DFT results

DFT (r2SCAN) gives AuGaHfO3 (space group P21/c) a calculated band gap of 0.29 eV.

hybrid DFT (HSE06) predicts that LiBa2BrO6 (space group Fm-3m) has a calculated band gap of 2.52 eV.